DFT results

Ti8Ge15WO48 (P1, no. 1) by hybrid DFT (HSE06) => ΔEf -2.16 eV per atom
NaB3C2N2 (Pm, no. 6) by r2SCAN+rVV10 => cell volume per atom 11.0 Å3/atom
Lu2O2S (P-3m1, no. 164) by DFT (r2SCAN) => ΔEf -3.44 eV per atom
BaSiO3 (P2_12_12_1, no. 19) by hybrid DFT (HSE06) => calculated lowest direct bandgap 6.60 eV
Cd2BeTe3 (Cmc2_1, no. 36), carriers: electrons by hybrid DFT (HSE06) => HSE06 electron effective mass along the lightest direction 0.14 m_e, maximum eigenvalue of the electron effective mass tensor at the HSE06 level 0.15 m_e, assured m*_DOS,e (HSE06) 0.14 m_e, electron complexity factor (HSE06) 0.9, assured HSE06 conduction-band complexity factor 0.9, minimum vertical separation between the two lowest conduction bands near the CBM (HSE06) 0.09 eV
(101) SmNiGa surface (Pnma, no. 62) by RPBE => E_ads(N) from RPBE -0.82 eV
Ti3P-type Ta3Ge by r2SCAN+rVV10 => particle elongation (Gibbs–Wulff construction) 1.1, flatness of the minimum-surface-energy crystal shape 1, largest {hkl} Wulff area fraction 37 %, mean surface energy of the equilibrium morphology 2.71 J/m^2, formation energy of a 5 nm nanoparticle 0.022 eV per atom, sphericity (Wulff construction) 0.95
(10-1) K2PtTe3 surface (C2/m, no. 12) by r2SCAN+rVV10 => ionization potential (IP) 3.82 eV
NaCu3O4 (Pmmm) by DFT (r2SCAN) => calculated density 5.36 g/cc, E_hull (compound itself excluded from the hull) 7 meV/atom, atomization energy per atom 3.97 eV per atom, DOS at the Fermi level 0.25 per eV per atom
MnFeGe (P-3m1, no. 164) by DFT (r2SCAN) => calculated density 7.73 g/cc, E_hull (compound itself excluded from the hull) 97 meV/atom, atomization energy per atom 3.98 eV per atom, DOS at the Fermi level 0.56 per eV per atom
(011) La2Pd6Si surface (Immm, no. 71) by RPBE (remark: on (011), next to La and Pd) => RPBE energy barrier for CO2 dissociation from the molecularly adsorbed state 1.43 eV, activation barrier Ea for dissociating gaseous CO2 on the surface, calculated with the RPBE functional 0.93 eV, DFT-RPBE transition state energy for dissociative chemisorption of CO2 0.93 eV
ordered KBaNbTe0.125S3.875 (Pm, no. 6) by HSEsol => ΔEf -1.57 eV per atom